Computed values

1. InGa2N3 [Cmc21]: PBEsol computed bandgap energy 1.00 eV
2. rhombohedral Mg2AuZnSn2 [R3m], Pb dopant on a Mg site (Pb_Mg) (4-fold site), 1 in 8: PBE density of states N(E) averaged over approximately EF ± 0.4 eV 0.287 states/eV per atom
3. rhombohedral SiGe [R3m], Mn dopant on a Si site (Mn_Si) (next to 1 Ge and 3 Si), under +2.4% of biaxial strain in the (0001) plane ({111} on the underlying cubic axes), 25% Mn: PBEsol M_tot per cell 2.954 Bohr magnetons, maximum spin magnetic moment on a single atom 2.935 Bohr magnetons
4. rhombohedral tungsten disulfide, nanosheet, 1 layer: r2SCAN+rVV10 cleaving energy 0.35 J/m2
5. CdI2-type cobalt dioxide, nanosheet, 1 layer: LDA net magnetic moment μ 0.32 μ_B/atom
6. tetragonal Ti2VN3 [I4/mmm], Fe dopant on a vanadium site (Fe_V), 1 in 5: BLYP (remark: doubtful: it includes the strain energy of another functional's geometry) substitution energy E_sub 1.83 eV
7. Mg3Sn, (0001)-oriented slab, about 13 Å thick: PBEsol WF 3.65 eV
8. monoclinic W2Mo2STe7 [Pm], nanosheet, 1 layer: PBE+D3(BJ) ΔEf -0.19 eV per atom